Calculated properties

TPSS run on Si4CSn3 (Pm) (remark: doubtful: it includes the strain energy of another functional's geometry) finished: formation energy = 0.3 eV/atom
rev-vdW-DF2 run on Ge2Cr2O5 (P-3m1, no. 164) finished: formation energy = -1.4 eV/atom
DFT-PBE run on PdCo2Ge (Fm-3m, no. 225) finished: formation energy = 0.0 eV/atom
DFT-r2SCAN run on HfSi2C3 (I-4m2) finished: formation energy = -0.2 eV/atom
PET-OMat-S (machine-learned potential) run on Ga2Al2N3Sb (P3m1) finished: formation energy = -0.7 eV/atom
SevenNet-l3i5 (machine-learned potential) run on FeCu2GeSe4 (I-42m, no. 121) finished: formation energy = -0.2 eV/atom
DFT-PBEsol run on Al2GaInAs2Sb2 (Pm, no. 6) (remark: doubtful: it includes the strain energy of another functional's geometry) finished: formation energy = -0.2 eV/atom
DFT-PBEsol run on VZrSi4 (P2/c, no. 13) finished: formation energy = -0.6 eV/atom
SevenNet-0 (machine-learned potential) run on VCoS4 (Cmmm, no. 65) finished: formation energy = -0.4 eV/atom
optB86b-vdW run on Zn8PdV3 (P4/mmm, no. 123) (remark: not the ground state; doubtful: it includes the strain energy of another functional's geometry) finished: formation energy = -0.1 eV/atom
DFT-PBEsol run on Ga2In4Sb3As3 (Cm, no. 8) finished: formation energy = -0.1 eV/atom
DFT-PBEsol run on TaLi7O6 (R3, no. 146) finished: formation energy = -2.3 eV/atom
SevenNet-0 (machine-learned potential) run on In2AgRhBa (I4mm, no. 107) (remark: doubtful: it relaxed to a cell whose proportions differ from the given one's by over 8%) finished: formation energy = -0.4 eV/atom
DFT-PBEsol run on CdMgLi4O4 (C2/m, no. 12) finished: formation energy = -1.8 eV/atom
PBE+D3(BJ) run on HfSeTe (P-3m1, no. 164) finished: formation energy = -0.9 eV/atom
DFT-PBEsol run on Cu4InGe (P-6m2) (remark: doubtful: it includes the strain energy of another functional's geometry) finished: formation energy = 0.1 eV/atom
PBE+D3(BJ) run on ordered AlP0.5As0.5 (R3m, no. 160) finished: formation energy = -0.5 eV/atom
DFT (LDA) run on GeAs2CS5 (P3m1, no. 156) (remark: doubtful: it includes the strain energy of another functional's geometry) finished: formation energy = 0.3 eV/atom
DFT-PBE run on WVN2 (P-3m1, no. 164) finished: formation energy = -0.7 eV/atom
PET-OMat-S (machine-learned potential) run on SiGe (P3m1) finished: formation energy = 0.0 eV/atom
rev-vdW-DF2 run on Ni3VSi8 (Cmmm, no. 65) (remark: doubtful: it includes the strain energy of another functional's geometry) finished: formation energy = -0.2 eV/atom
PET-MAD-S 1.6 (machine-learned potential) run on GePbCSn (Pmm2, no. 25) (remark: doubtful: it relaxed to a cell whose proportions differ from the given one's by over 8%) finished: formation energy = 0.8 eV/atom
DFT (LDA) run on ordered K0.5Na0.5Br (P-3m1, no. 164) (remark: doubtful: it includes the strain energy of another functional's geometry) finished: formation energy = -1.8 eV/atom
rVV10 run on PbLuAsI2 (P-6m2, no. 187) finished: formation energy = -0.6 eV/atom